DFT results

reaction AlH(Me-amd)* → Al(Me-amd)* + H* on Al-terminated NiAl(100), Me-amd: N,N'-dimethylacetamidinate by rev-vdW-DF2 → dTS(Al-H), breaking bond 3.01 angstrom, ν_imag of the transition state (magnitude, slab frozen) 414 cm⁻¹, net QTAIM charge on the adsorbate in the transition state -2.64 e, ΔZPE‡ (forward) -0.06 eV
AlH(CH3)2* → Al(CH3)2* + H* on Al/Cu-terminated θ-CuAl2(101) by rev-vdW-DF2 (remark: it probably has a faster way to split) → dTS(Al-H), breaking bond 2.77 angstrom, ν_imag of the transition state (magnitude, slab frozen) 205 cm⁻¹, net QTAIM charge on the adsorbate in the transition state -0.12 e, ΔZPE‡ (forward) -0.05 eV